Simulation summary

We ran transition-state theory on rev-vdW-DF2//r2SCAN+rVV10 (no better than guessing on published processes) on the initial uptake of bis(ethylbenzene)molybdenum with no inhibitor on bare Mo(110) versus amorphous SiO2 with 4.1 Si-CH3 per nm² (precursor at 10 Pa) (remark: this method missed its lab check on sticking probabilities; first steps on ideal surfaces, not a film's selectivity; one patch of a glass that a learned potential made; the slab may have a lower form; this approach missed its lab check on selectivity; uptake on Mo(110) may be too high; uptake on methylated SiO2 is rough) and found that its log10 of the uptake rate on Mo(110) over that on methylated SiO2 (150 °C) is 26.1, its log10 of the uptake rate on Mo(110) over that on methylated SiO2 (250 °C) is 21.0 and its log10 of the uptake rate on Mo(110) over that on methylated SiO2 (350 °C) is 17.5.